First-principles data

formula  case  method  remark  dopant or impurity segregation energy, bulk Mo substitutional site as zero (negative if trapped) [eV]
Ga at the Σ5 (210)[001] symmetric tilt grain boundary in bcc Mo  substituting for Mo 0.3 Å from the boundary plane, one solute atom per 0.89 nm²  r2SCAN meta-GGA  this method missed its lab check  -0.69